crystal, symmetry, system, theory, remark, result
Sc2AuAg3, P4mm, -, r2SCAN+SOC, -, density of electronic states g(E) within roughly 0.4 eV on either side of the Fermi level 0.370 states/eV per atom
Mg4HfAg5, P4/mmm, -, r2SCAN+SOC, -, calculated bandgap 0.0 eV
HfCrAl4, Pmma, -, PBEsol, -, density of electronic states g(E) within roughly 0.4 eV on either side of the Fermi level 0.568 states/eV per atom; spin polarization ratio near the Fermi energy -8.36 %; largest local spin magnetic moment μ_spin 0.980 Bohr magnetons
PdNiTe, Pnma, "(010) slab, t_film = 9.4 Å", r2SCAN, -, work function Φ 4.7 eV
SrS3, Aea2, "(010) surface, 12.1 Å film", PBEsol, -, electron affinity (EA) 3.7 eV
Sc6Au5Ag, Cmmm, -, SevenNet-0 (machine-learned potential), -, E_f -0.8 eV per atom
NbGe2, P3_212, "Nb-site Zr, substitution level 1/9", HSE06, doubtful: it includes the strain energy of another functional's geometry, energy of substitution -0.5 eV
L12-ordered Au3Cu, -, "Au-site Hf, 16.7% Hf doping", PBEsol, -, density of electronic states g(E) within roughly 0.4 eV on either side of the Fermi level 0.534 states/eV per atom